1. HgMg5O6 (C2/m): r²SCAN electron effective mass 0.34 m_e
2. Na2SrPbCl6 (R3): r²SCAN electron effective mass 1.26 m_e
3. Al4As4GaInP2 (Cm): optB86b-vdW (remark: doubtful) electron effective mass 0.33 m_e
4. Y2ScGaN4 (Pmmm): PBEsol electron effective mass 0.18 m_e
5. InAl3P2Sb2 (R3m): r2SCAN+D4+SOC electron effective mass 0.15 m_e
6. AuI2Rb3 (I4/mmm): r²SCAN electron effective mass 0.61 m_e
7. ordered AlAs0.2Sb0.8 (R3m): r²SCAN electron effective mass 0.15 m_e
8. I6RuZr (P31m): TM electron effective mass 1.31 m_e
9. Cs2Rb2OI2 (I4/mmm): PBEsol electron effective mass 0.33 m_e
10. Br3ClLi2Zn (Cm): vdW-DF-cx electron effective mass 0.38 m_e
11. Pb3S2Te3Zn2 (Cm): TASK electron effective mass 0.56 m_e
12. RbKMg2As2 (P4mm): HLE17 electron effective mass 0.20 m_e
13. ordered Sc0.2Al0.8N (I-4m2): LDA electron effective mass 0.48 m_e
14. Li2SeSnTe3Zn (Cm): optB88-vdW electron effective mass 0.22 m_e
15. ordered Mg0.2Zn0.8Te (I-4): PBEsol electron effective mass 0.10 m_e
16. Mg2SnGeAs2P2 (C2): r²SCAN electron effective mass 0.14 m_e